a 6-atom Pt cluster on bare tetragonal W2N(001), of the β-Mo2N type, lowest form found, unreacted with the surface by r2SCAN+rVV10 (remark: this method missed its lab check; rests on an intact structure that is metastable against reacting with the surface; the program warned about an electronic state; the slab's magnetism may be an artefact; a cluster changed between flat and heaped in this method; the surface is metastable, as it has a lower form) → island binding energy per atom with respect to well-separated adatoms (> 0 if bound) 0.02 eV, E_(N−1) + E_1 − E_N (adsorbed clusters and isolated adatom) 0.25 eV, energy per atom relative to the bulk metal -0.50 eV, cohesive energy per atom of the adsorbed cluster, including its bonding to the surface, vs. free atoms (positive = bound) 6.61 eV, energy required to break up into separate 4- and 2-atom clusters on the surface 2.08 eV, energy required to break up into separate 3- and 3-atom clusters on the surface 1.78 eV
cluster of 3 Ru atoms on the clean Ta termination of θ-TaN(0001), lowest form found, unreacted with the surface by PBEsol (remark: the same calculation in r2SCAN+rVV10 missed its lab check) → island binding energy per atom with respect to well-separated adatoms (> 0 if bound) -0.17 eV, E_(N−1) + E_1 − E_N (adsorbed clusters and isolated adatom) -0.20 eV, energy per atom relative to the bulk metal 0.03 eV, cohesive energy per atom of the adsorbed cluster, including its bonding to the surface, vs. free atoms (positive = bound) 7.74 eV
Cu_6 cluster on NH2/H-terminated Si(100)-(2×1) (one NH2 and one H per dimer, all NH2 on the same side of the dimer row), lowest form found, unreacted with the surface by PBEsol (remark: the same calculation in r2SCAN+rVV10 missed its lab check; an atom lies within the surface; includes the cost of raising sunken adatoms to the surface; a larger cell may hold a lower, longer shape; rests on an intact structure that is metastable against reacting with the surface) → island binding energy per atom with respect to well-separated adatoms (> 0 if bound) 0.53 eV
Sb_4 on the (101) surface of α-cristobalite SiO2 bearing 4.9 F atoms per nm², lowest form found, unreacted with the surface by r2SCAN+rVV10 (remark: this method missed its lab check) → island binding energy per atom with respect to well-separated adatoms (> 0 if bound) 2.19 eV, E_(N−1) + E_1 − E_N (adsorbed clusters and isolated adatom) 3.71 eV, cohesive energy per atom of the adsorbed cluster, including its bonding to the surface, vs. free atoms (positive = bound) 2.36 eV, energy required to break up into separate 2- and 2-atom clusters on the surface 3.26 eV
3-atom Ag cluster on a free-standing MoS2 monolayer with 1/16 of the top-layer S atoms removed, lowest form found, unreacted with the surface by rev-vdW-DF2 (remark: the same calculation in r2SCAN+rVV10 missed its lab check; each separated part has a vacancy of its own) → island binding energy per atom with respect to well-separated adatoms (> 0 if bound) -0.34 eV, E_(N−1) + E_1 − E_N (adsorbed clusters and isolated adatom) 0.12 eV
Cu_2 on single-layer MoSe2, lowest form found, unreacted with the surface by HSE06+D3(BJ)//r2SCAN+rVV10 (remark: the same calculation in r2SCAN+rVV10 missed its lab check) → island binding energy per atom with respect to well-separated adatoms (> 0 if bound) 0.28 eV, E_(N−1) + E_1 − E_N (adsorbed clusters and isolated adatom) 0.57 eV, cohesive energy per atom of the adsorbed cluster, including its bonding to the surface, vs. free atoms (positive = bound) 1.67 eV
ruthenium cluster (n = 5) on a graphene support, lowest form found, unreacted with the surface by r2SCAN+rVV10 (remark: this method missed its lab check) → island binding energy per atom with respect to well-separated adatoms (> 0 if bound) 2.00 eV, E_(N−1) + E_1 − E_N (adsorbed clusters and isolated adatom) 3.07 eV, energy per atom relative to the bulk metal 3.27 eV, cohesive energy per atom of the adsorbed cluster, including its bonding to the surface, vs. free atoms (positive = bound) 3.40 eV, energy required to break up into separate 3- and 2-atom clusters on the surface 4.40 eV
2-atom Cu cluster on bare C54-TiSi2(001), lowest form found, including any reaction with the surface by r2SCAN+rVV10 (remark: this method missed its lab check; may include a change of the surface itself; it reacts with the surface, and a lower structure may well be missing; the thin slab distorts; the surface is metastable, as it has a lower form) → island binding energy per atom with respect to well-separated adatoms (> 0 if bound) -0.21 eV
W_3 on clean MgO(100), lowest form found, unreacted with the surface by r2SCAN+rVV10 (remark: this method missed its lab check; a lower structure may have been missed; the flat form isn't level) → island binding energy per atom with respect to well-separated adatoms (> 0 if bound) 2.44 eV, E_(N−1) + E_1 − E_N (adsorbed clusters and isolated adatom) 3.68 eV, energy per atom relative to the bulk metal 4.54 eV, cohesive energy per atom of the adsorbed cluster, including its bonding to the surface, vs. free atoms (positive = bound) 3.82 eV
a 5-atom Mo cluster on bare ZrN(100), lowest form found, unreacted with the surface by RPBE (remark: the same calculation in r2SCAN+rVV10 missed its lab check; the program warned about an electronic state) → island binding energy per atom with respect to well-separated adatoms (> 0 if bound) 1.51 eV, E_(N−1) + E_1 − E_N (adsorbed clusters and isolated adatom) 1.79 eV, energy per atom relative to the bulk metal 1.73 eV, cohesive energy per atom of the adsorbed cluster, including its bonding to the surface, vs. free atoms (positive = bound) 3.92 eV, energy required to break up into separate 3- and 2-atom clusters on the surface 2.76 eV
3-atom Al cluster on Ru(0001), with a full layer of H in fcc hollows, lowest form found, unreacted with the surface by PBEsol (remark: the same calculation in r2SCAN+rVV10 missed its lab check; rests on an intact structure that is metastable against reacting with the surface) → island binding energy per atom with respect to well-separated adatoms (> 0 if bound) 0.50 eV, energy per atom relative to the bulk metal 0.21 eV, cohesive energy per atom of the adsorbed cluster, including its bonding to the surface, vs. free atoms (positive = bound) 3.60 eV
Au ad-cluster of 2 atoms on Mo(110), lowest form found, unreacted with the surface by PBEsol (remark: the same calculation in r2SCAN+rVV10 missed its lab check) → island binding energy per atom with respect to well-separated adatoms (> 0 if bound) 0.04 eV, E_(N−1) + E_1 − E_N (adsorbed clusters and isolated adatom) 0.09 eV, energy per atom relative to the bulk metal -0.38 eV, cohesive energy per atom of the adsorbed cluster, including its bonding to the surface, vs. free atoms (positive = bound) 4.12 eV
a 4-atom Cu cluster on monolayer WS2, lowest form found, unreacted with the surface by rev-vdW-DF2 (remark: the same calculation in r2SCAN+rVV10 missed its lab check) → island binding energy per atom with respect to well-separated adatoms (> 0 if bound) 0.90 eV, E_(N−1) + E_1 − E_N (adsorbed clusters and isolated adatom) 1.46 eV, energy per atom relative to the bulk metal 1.58 eV, cohesive energy per atom of the adsorbed cluster, including its bonding to the surface, vs. free atoms (positive = bound) 2.02 eV, energy required to break up into separate 2- and 2-atom clusters on the surface 1.33 eV
a 6-atom Rh cluster on monolayer h-BN, lowest form found, unreacted with the surface by PBEsol (remark: the same calculation in r2SCAN+rVV10 missed its lab check) → island binding energy per atom with respect to well-separated adatoms (> 0 if bound) 2.35 eV, E_(N−1) + E_1 − E_N (adsorbed clusters and isolated adatom) 3.26 eV, energy per atom relative to the bulk metal 2.63 eV, cohesive energy per atom of the adsorbed cluster, including its bonding to the surface, vs. free atoms (positive = bound) 4.05 eV, energy required to break up into separate 4- and 2-atom clusters on the surface 4.37 eV, energy required to break up into separate 3- and 3-atom clusters on the surface 5.67 eV
a 6-atom Au cluster on TiN(111), with a full layer of NH in the places of the next N, lowest form found, unreacted with the surface by RPBE (remark: the same calculation in r2SCAN+rVV10 missed its lab check; a larger cell may hold a lower, longer shape; an idealized termination) → island binding energy per atom with respect to well-separated adatoms (> 0 if bound) 0.61 eV, E_(N−1) + E_1 − E_N (adsorbed clusters and isolated adatom) 1.05 eV, energy per atom relative to the bulk metal 0.72 eV, cohesive energy per atom of the adsorbed cluster, including its bonding to the surface, vs. free atoms (positive = bound) 1.74 eV, energy required to break up into separate 4- and 2-atom clusters on the surface 1.53 eV, energy required to break up into separate 3- and 3-atom clusters on the surface 0.69 eV
3-atom Ru cluster on chlorinated monoclinic HfO2(-111), with 2.3 terminal Cl and 6.9 bridging Cl per nm², lowest form found, including any reaction with the surface by PBEsol (remark: the same calculation in r2SCAN+rVV10 missed its lab check; may include a change of the surface itself; it reacts with the surface, and a lower structure may well be missing) → island binding energy per atom with respect to well-separated adatoms (> 0 if bound) 0.52 eV, energy per atom relative to the bulk metal 2.45 eV, cohesive energy per atom of the adsorbed cluster, including its bonding to the surface, vs. free atoms (positive = bound) 5.31 eV
a 6-atom Au cluster on Cu(111), lowest form found, unreacted with the surface by RPBE (remark: the same calculation in r2SCAN+rVV10 missed its lab check; a larger cell may hold a lower, longer shape) → island binding energy per atom with respect to well-separated adatoms (> 0 if bound) 0.03 eV, E_(N−1) + E_1 − E_N (adsorbed clusters and isolated adatom) 0.13 eV, energy per atom relative to the bulk metal -0.02 eV, cohesive energy per atom of the adsorbed cluster, including its bonding to the surface, vs. free atoms (positive = bound) 2.48 eV, energy required to break up into separate 4- and 2-atom clusters on the surface 0.18 eV, energy required to break up into separate 3- and 3-atom clusters on the surface -0.02 eV
a 3-atom Mo cluster on fluorinated α-Al2O3(0001), with 15.3 bridging F per nm², lowest form found, unreacted with the surface by PBEsol (remark: the same calculation in r2SCAN+rVV10 missed its lab check; the flat form isn't level) → island binding energy per atom with respect to well-separated adatoms (> 0 if bound) 2.53 eV, E_(N−1) + E_1 − E_N (adsorbed clusters and isolated adatom) 2.93 eV, energy per atom relative to the bulk metal 4.58 eV, cohesive energy per atom of the adsorbed cluster, including its bonding to the surface, vs. free atoms (positive = bound) 2.54 eV
Ta ad-cluster of 2 atoms on Ti(0001), lowest form found, unreacted with the surface by PBEsol (remark: the same calculation in r2SCAN+rVV10 missed its lab check; includes a change of the slab's own moment; the program warned about an electronic state; the slab's magnetism may be an artefact) → island binding energy per atom with respect to well-separated adatoms (> 0 if bound) 0.62 eV, E_(N−1) + E_1 − E_N (adsorbed clusters and isolated adatom) 1.23 eV, energy per atom relative to the bulk metal 1.45 eV, cohesive energy per atom of the adsorbed cluster, including its bonding to the surface, vs. free atoms (positive = bound) 7.48 eV
2-atom Ti cluster on bare NiSi(010), in the setting Pnma, whose b is the shortest axis, lowest form found, including any reaction with the surface by r2SCAN+rVV10 (remark: this method missed its lab check; may include a change of the surface itself; it reacts with the surface, and a lower structure may well be missing; the thin slab distorts; the surface is metastable, as it has a lower form) → island binding energy per atom with respect to well-separated adatoms (> 0 if bound) 0.07 eV, energy per atom relative to the bulk metal -0.71 eV, cohesive energy per atom of the adsorbed cluster, including its bonding to the surface, vs. free atoms (positive = bound) 5.59 eV
Mo_3 on clean TaC(100), lowest form found, unreacted with the surface by RPBE (remark: the same calculation in r2SCAN+rVV10 missed its lab check) → island binding energy per atom with respect to well-separated adatoms (> 0 if bound) 1.19 eV, E_(N−1) + E_1 − E_N (adsorbed clusters and isolated adatom) 1.61 eV, energy per atom relative to the bulk metal 1.66 eV, cohesive energy per atom of the adsorbed cluster, including its bonding to the surface, vs. free atoms (positive = bound) 3.99 eV
Pd_2 on clean GaN(10-10), lowest form found, unreacted with the surface by HSE06+D3(BJ)//r2SCAN+rVV10 (remark: the same calculation in r2SCAN+rVV10 missed its lab check) → island binding energy per atom with respect to well-separated adatoms (> 0 if bound) 0.11 eV, E_(N−1) + E_1 − E_N (adsorbed clusters and isolated adatom) 0.23 eV, cohesive energy per atom of the adsorbed cluster, including its bonding to the surface, vs. free atoms (positive = bound) 2.63 eV
Ag_2 on clean AlN(10-10), lowest form found, unreacted with the surface by r2SCAN+rVV10 (remark: this method missed its lab check) → island binding energy per atom with respect to well-separated adatoms (> 0 if bound) 0.59 eV, E_(N−1) + E_1 − E_N (adsorbed clusters and isolated adatom) 1.18 eV, energy per atom relative to the bulk metal 0.90 eV, cohesive energy per atom of the adsorbed cluster, including its bonding to the surface, vs. free atoms (positive = bound) 2.27 eV
Cu6/Si0.5Ge0.5(100)-(2×1):H (one H per surface dimer atom), lowest form found, unreacted with the surface by PBEsol (remark: the same calculation in r2SCAN+rVV10 missed its lab check; an atom lies within the surface; includes the cost of raising sunken adatoms to the surface; a larger cell may hold a lower, longer shape; rests on an intact structure that is metastable against reacting with the surface) → island binding energy per atom with respect to well-separated adatoms (> 0 if bound) 0.55 eV, E_(N−1) + E_1 − E_N (adsorbed clusters and isolated adatom) 0.57 eV
W ad-cluster of 6 atoms on Pt(111), lowest form found, unreacted with the surface by RPBE (remark: the same calculation in r2SCAN+rVV10 missed its lab check; rests on an intact structure that is metastable against reacting with the surface) → island binding energy per atom with respect to well-separated adatoms (> 0 if bound) 0.35 eV, E_(N−1) + E_1 − E_N (adsorbed clusters and isolated adatom) 0.48 eV, energy per atom relative to the bulk metal 1.41 eV, cohesive energy per atom of the adsorbed cluster, including its bonding to the surface, vs. free atoms (positive = bound) 6.24 eV, energy required to break up into separate 4- and 2-atom clusters on the surface 1.19 eV, energy required to break up into separate 3- and 3-atom clusters on the surface 0.71 eV
6-atom silver cluster supported on the bare (10-10) surface of wurtzite ZnO, lowest form found, unreacted with the surface by rev-vdW-DF2 (remark: the same calculation in r2SCAN+rVV10 missed its lab check) → island binding energy per atom with respect to well-separated adatoms (> 0 if bound) 0.85 eV, E_(N−1) + E_1 − E_N (adsorbed clusters and isolated adatom) 0.95 eV, energy per atom relative to the bulk metal 0.77 eV, cohesive energy per atom of the adsorbed cluster, including its bonding to the surface, vs. free atoms (positive = bound) 2.00 eV, energy required to break up into separate 4- and 2-atom clusters on the surface 0.50 eV, energy required to break up into separate 3- and 3-atom clusters on the surface 1.10 eV
5-atom Cu cluster on bare hexagonal La2O3(0001), lowest form found, unreacted with the surface by rev-vdW-DF2 (remark: the same calculation in r2SCAN+rVV10 missed its lab check) → island binding energy per atom with respect to well-separated adatoms (> 0 if bound) 1.23 eV, E_(N−1) + E_1 − E_N (adsorbed clusters and isolated adatom) 1.45 eV, energy per atom relative to the bulk metal 1.28 eV, cohesive energy per atom of the adsorbed cluster, including its bonding to the surface, vs. free atoms (positive = bound) 2.31 eV, energy required to break up into separate 3- and 2-atom clusters on the surface 1.55 eV
Co2/Co(0001), lowest form found, unreacted with the surface by r2SCAN+rVV10 (remark: this method missed its lab check) → island binding energy per atom with respect to well-separated adatoms (> 0 if bound) 0.07 eV, E_(N−1) + E_1 − E_N (adsorbed clusters and isolated adatom) 0.13 eV, cohesive energy per atom of the adsorbed cluster, including its bonding to the surface, vs. free atoms (positive = bound) 4.02 eV
Rh3/Rh(111), lowest form found, unreacted with the surface by PBEsol (remark: the same calculation in r2SCAN+rVV10 missed its lab check) → island binding energy per atom with respect to well-separated adatoms (> 0 if bound) 0.56 eV, E_(N−1) + E_1 − E_N (adsorbed clusters and isolated adatom) 0.99 eV, energy per atom relative to the bulk metal 1.16 eV, cohesive energy per atom of the adsorbed cluster, including its bonding to the surface, vs. free atoms (positive = bound) 5.51 eV
Ir_2 on clean NiAl(110), lowest form found, unreacted with the surface by RPBE (remark: the same calculation in r2SCAN+rVV10 missed its lab check) → island binding energy per atom with respect to well-separated adatoms (> 0 if bound) 0.21 eV, E_(N−1) + E_1 − E_N (adsorbed clusters and isolated adatom) 0.41 eV, energy per atom relative to the bulk metal 1.37 eV, cohesive energy per atom of the adsorbed cluster, including its bonding to the surface, vs. free atoms (positive = bound) 5.16 eV
a 5-atom Mo cluster on Ag(111), lowest form found, unreacted with the surface by PBEsol (remark: the same calculation in r2SCAN+rVV10 missed its lab check; rests on an intact structure that is metastable against reacting with the surface) → island binding energy per atom with respect to well-separated adatoms (> 0 if bound) 2.46 eV, E_(N−1) + E_1 − E_N (adsorbed clusters and isolated adatom) 2.83 eV, energy per atom relative to the bulk metal 2.42 eV, cohesive energy per atom of the adsorbed cluster, including its bonding to the surface, vs. free atoms (positive = bound) 4.70 eV, energy required to break up into separate 3- and 2-atom clusters on the surface 1.99 eV
supported Rh_2 cluster on NH2- and NH-covered β-Si3N4(10-10) (4.5 and 4.5 per nm², respectively), lowest form found, unreacted with the surface by rev-vdW-DF2 (remark: the same calculation in r2SCAN+rVV10 missed its lab check; an atom lies within the surface; may include a change of the surface itself) → island binding energy per atom with respect to well-separated adatoms (> 0 if bound) 0.56 eV, E_(N−1) + E_1 − E_N (adsorbed clusters and isolated adatom) 1.11 eV